When VTiC2 in P-6m2 is calculated with r2SCAN meta-GGA, the DOS within ~0.2 eV of EF is 0.351 states/eV per atom and the Fermi velocity averaged over the Fermi surface is 4.415 10⁵ m/s.
When RePdS₂Se₂ in P3m1 is calculated with PET-OMat-S (machine-learned potential) (remark: doubtful: it includes the strain energy of another functional's geometry), the ΔEf is -0.10 eV atom⁻¹.